Simulation summary

A (001) film of Mo (about 8 Å thick) was studied in HSE06 hybrid DFT, where its electronic DOS in a window of about ±0.2 eV centered on the Fermi energy equals 0.613 states/eV per atom.
Within vdW-DF3-opt2, neutral Hf(Al) (next to 8 Al and 4 Hf) in Al5Cr2Hf (C2/m, No. 12) (pure-element reservoirs, 32-atom supercell) (remark: doubtful: it includes the strain energy of another functional's geometry) is found to have an energy of formation of 1.1 eV.